PBEsol run on B2 AgSc [Pm-3m], +0.5% biaxial strain in the (001) plane (remark: without LO-TO splitting) finished: highest phonon wavenumber at q = 0 (without LO–TO splitting) = 167 1/cm
LAK run on SbSe [No. 44] finished: DOS near E_F (about ±0.2 eV) = 0.031 states/eV per atom